Crystal; System; Method; Remark; Al 2p3/2 XPS peak position on a binding-energy scale zeroed at the adsorbate-free surface's vacuum level and calibrated with one measured line [eV]
pristine α-Al2O3(0001); "surface Al atom (bonded to 3 O, and to O of the adsorbate; 0.2 Å above the adsorbate-free surface's top heavy atom) beside reacted SiMe3(OH) (split into C2H7OSi (on Al and O) and CH3 (on Al)), coverage 0.73 × 10¹⁴ cm⁻²"; HSE06 ΔSCF on r2SCAN+rVV10 geometries; "its lab check passed, but had no case like this; its calibration, in a metal, may not carry over; other products may be lower"; 78.58